Calculated properties

crystal  symmetry  functional  result
Ca3BN3  P4/mmm  HSE06 hybrid DFT  E_f -1.08 eV per atom
CdMgTe3Zn  #1  DFT (PBEsol)  me* 0.11 m₀
hexagonal Li3P  P63/mmc  HSE06 hybrid DFT  calculated electronic band gap 1.28 eV
Ag3W  #47  HSE06 hybrid DFT  transverse wave speed cT in a polycrystalline solid 1.905 km s⁻¹; Debye temperature derived from elastic moduli 248.3 K